First-principles data

Calculations on orthorhombic AlGaLa2 (space group Cmcm, No. 63) with PET-OMAD-S (machine-learned potential) yield a speed of sound (shear waves, polycrystal) of 2.361 km/s and a Debye temperature from elastic constants of 268.0 K.
With PET-OMat-S (machine-learned potential), we obtain for tetragonal Cu2NiZn3 (space group P4/mmm, No. 123) an elastic stiffness constant C44 of 79.66 GPa, a VRH Poisson's ratio of 0.339, an aggregate compressional wave velocity VP of 4.632 km/s, a speed of sound (shear waves, polycrystal) of 2.285 km/s and a Debye temperature from elastic constants of 327.8 K.
Calculations on the (10-11) surface of IrRh2In4 (space group R-3m) (3.8 Å film) with r2SCAN yield a workfunction of 3.8 eV.
Calculations on the (100) surface of SrIr2In2 (space group I4/mmm) (9.0 Å film) with r2SCAN yield a workfunction of 4.0 eV.